Simulation summary

SiO$_{2}$ on polar 4H-SiC surfaces, O atom (bonded to 2 Si at 1.60 to 1.61 Å with an angle of 150°; 3.1 Å from the defect's centre; 3.6 Å into the amorphous SiO2 from the interface at the Si face (0001) of 4H-SiC) at an O vacancy with added 2 H (charge 0; 1.0 Å into the amorphous SiO2 from the interface at the Si face (0001) of 4H-SiC) in a stack / DFT-HSE06 (remark: one small model of the interface) / ground-state intrinsic atomic orbital charge q$_{IAO}$ of O: -0.93 e
SiO2 on Si(111) (model 2), O atom (bonded to 2 Si at 1.60 to 1.62 Å with an angle of 159°; 3.9 Å from the defect's centre; 1.9 Å into the amorphous SiO2 from the interface) at a Si dangling bond (backed by three Si, a centre of the Pb family) (charge -1; 0.6 Å into the Si from the interface) in a stack / DFT-HSE06 (remark: one small model of the interface) / ground-state intrinsic atomic orbital charge q$_{IAO}$ of O: -0.91 e
model 2 of an amorphous SiO$_{2}$ film on amorphous InGaZnO$_{4}$, O atom (bonded to 1 Si at 1.67 Å, 1 Zn at 1.89 Å and 1 In at 2.08 Å; 2.6 Å from the defect's centre; 0.5 Å into the amorphous SiO2 from the interface) at an O vacancy with added 2 F (charge 0; 1.8 Å into the amorphous SiO2 from the interface) in a stack / DFT-HSE06 (remark: one small model of the interface) / ground-state intrinsic atomic orbital charge q$_{IAO}$ of O: -1.00 e
Al$_{2}$O$_{3}$/Ga-terminated GaSb(001), O atom (bonded to 1 Al at 1.71 Å and 2 Ga at 1.97 to 2.03 Å; 0.4 Å into the GaSb from the interface) in a stack / DFT-HSE06 (remark: one small model of the interface) / ground-state intrinsic atomic orbital charge q$_{IAO}$ of O: -0.90 e